{"formula": "Pb₂HfZrO₆", "sg": "No. 87", "xc": "PBE", "me* [m0]": 0.31}
{"formula": "SnCdGe₂N₄", "sg": "No. 8", "case": "lattice fixed to that of SnZnGe₂N₄", "xc": "PBEsol", "remark": "doubtful: the gap is so narrow that the bands may be inverted", "me* [m0]": 0.49}
{"formula": "CdZn₂Te₃", "sg": "No. 21", "xc": "PBEsol", "remark": "doubtful: the gap is so narrow that the bands may be inverted", "me* [m0]": 0.05}
{"formula": "tetragonal YOCl", "sg": "No. 129", "xc": "mBJ", "me* [m0]": 1.10}
{"formula": "cubic perovskite CsCdBr₃", "sg": "No. 221", "xc": "PBEsol+D3", "me* [m0]": 0.15}
{"formula": "Ge₂Si", "sg": "No. 74", "case": "shear strain of +2.25% between the [001] and [100] directions", "xc": "rev-vdW-DF2", "remark": "doubtful: the gap is so narrow that the bands may be inverted", "me* [m0]": 0.12}
{"formula": "SnSi₃O₈", "sg": "No. 115", "xc": "rSCAN", "me* [m0]": 0.75}
{"formula": "Cd₂MnTe₃", "sg": "No. 8", "case": "uniaxial strain ∥ [010]: +1%", "xc": "LDA", "me* [m0]": 0.13}
{"formula": "ZrGeSiO₆", "sg": "No. 3", "xc": "r2SCAN", "me* [m0]": 0.69}
{"formula": "Pb₂SbNbO₆", "sg": "No. 38", "case": "+1.6% biaxial strain parallel to (001)", "xc": "PBE", "me* [m0]": 0.54}
{"formula": "ScInAl₂O₆", "sg": "No. 146", "case": "uniaxial strain ∥ [0001]: -4.5%", "xc": "revTPSS", "me* [m0]": 0.38}
{"formula": "CuBiSCl2", "sg": "Cmcm", "xc": "r2SCAN+D3(BJ)", "me* [m0]": 0.46}
{"formula": "smithsonite (ZnCO₃)", "sg": "No. 167", "case": "ε_biax = +1.5% in the (0001) plane, all other strains zero", "xc": "GLLB-SC", "me* [m0]": 0.70}
{"formula": "GaAlP₂", "sg": "No. 156", "case": "+1.5% axial strain along [11-20] at fixed cross-section", "xc": "PBE+D3", "me* [m0]": 0.38}
{"formula": "AlVO4", "sg": "Cmmm", "xc": "PW91", "remark": "doubtful: the gap is so narrow that the bands may be inverted", "me* [m0]": 0.86}
{"formula": "MgSc2SiO6", "sg": "P-6m2", "xc": "PBE", "me* [m0]": 0.62}
{"formula": "AgCuCr₂O₄", "sg": "No. 12", "xc": "LDA", "remark": "doubtful", "me* [m0]": 0.91}
{"formula": "SiO2", "sg": "Ima2", "case": "+2.25% biaxial strain in the (100) plane", "xc": "r2SCAN", "me* [m0]": 0.62, "experimental value": "SiO2 (amorphous): electron mass 0.5 m_e (film, tunnelling effective mass, thermally grown thin oxide, Fowler-Nordheim tunnelling)"}
{"formula": "phosgenite-type Pb₂CO₃Br₂", "case": "at a pressure of 5 GPa", "xc": "LAK", "me* [m0]": 0.53}
{"formula": "ScAl₄BN₆", "sg": "No. 156", "xc": "GLLB-SC", "me* [m0]": 1.63}
{"formula": "MgFBr", "sg": "No. 194", "xc": "PBEsol", "me* [m0]": 0.37}
{"formula": "hexagonal CdH₂O₂", "case": "uniaxial strain ∥ [11-20]: +3%", "xc": "LDA", "me* [m0]": 0.30}
{"formula": "WMoS₂Se₂", "sg": "No. 6", "case": "+1.5% biaxial strain parallel to (001)", "xc": "rev-vdW-DF2", "remark": "doubtful", "me* [m0]": 0.66}
{"formula": "GePH6F", "case": "sheet", "xc": "r2SCAN", "me* [m0]": 0.52}
{"formula": "SnSi₄Ge₅", "sg": "No. 8", "case": "uniaxial strain ∥ [001]: +1.5%", "xc": "PBE", "remark": "doubtful: the gap is so narrow that the bands may be inverted", "me* [m0]": 0.12}
{"formula": "Cs₂SnGeCl₆", "sg": "No. 123", "xc": "WC", "remark": "doubtful: the gap is so narrow that the bands may be inverted", "me* [m0]": 0.11}
{"formula": "NaCuO", "sg": "I4/mmm", "case": "-4.5% biaxial strain in the (100) plane", "xc": "PBEsol+U", "me* [m0]": 0.59}
{"formula": "cubic BaTiO₃", "sg": "No. 221", "case": "uniaxial strain ∥ [111]: -1%", "xc": "r2SCAN", "me* [m0]": 0.62, "experimental value": "unstrained BaTiO3 (phase not stated): electron mass 10 m_e (smallest effective mass, slightly oxygen-deficient)"}
{"formula": "HfPtS₄", "sg": "No. 10", "case": "+3% axial strain along [100] at fixed cross-section", "xc": "PBE+D3(BJ)", "me* [m0]": 0.43}
{"formula": "cubic CsPbBr₃", "xc": "r2SCAN", "me* [m0]": 0.23}
{"formula": "BaSrHf₂O₆", "sg": "No. 123", "case": "+0.8% biaxial strain parallel to (110)", "xc": "PBEsol", "me* [m0]": 0.46}
{"formula": "TlGaS₂", "sg": "No. 187", "xc": "r2SCAN+rVV10", "me* [m0]": 0.13}